When O substituting for N in Co3CdN (space group Pm-3m) (1 in 7) is calculated with GGA-PBEsol, the density of states within about 0.4 eV of the Fermi level is 1.021 states/eV per atom, the spin polarisation near the Fermi level is -46.24 %, the net spin moment of the cell is 21.57 μB and the largest spin moment on one atom is 1.063 μB.

When P₄N₆O(010) surface (space group Pnnm, no. 58) (10.3 Å thick) is calculated with HSE, the surface energy is 1.18 J/m2.